Compound & Case & Method & Remark & Result \\
\hline
He–N pair (neutral atoms, isolated) & lowest-energy electronic solution found, head-on encounter, energy as E$_{CM}$ & scalar-relativistic LDA & not checked against measurements & minimum interatomic separation R$_{min}$ in a collision at 1000 eV 0.114 Å; minimum interatomic separation R$_{min}$ in a collision at 3000 eV 0.0506 Å \\
amorphous phase of InGaZnO$_4$ (270 K/ps quench) & Ga atom (bonded to 4 O at 1.80 to 1.86 Å), defect-free, melt-quenched sample 3 & HSE06 on r2SCAN geometries & such values missed their lab check; a learned potential made the glass & ⁷¹Ga QCC (C_Q) 12.5 MHz \\